At the hybrid DFT (HSE06) level, CaNaAuGeS4 in C2 shows a mean electron effective mass of 0.39 electron masses.